DFT results

## Sc5Ni2Ru (space group I4/mcm, no. 140)
r²SCAN results
⟨q_Bader⟩(Sc): 1.38 e
⟨q_Bader⟩(Ni): -1.81 e
⟨q_Bader⟩(Ru): -3.28 e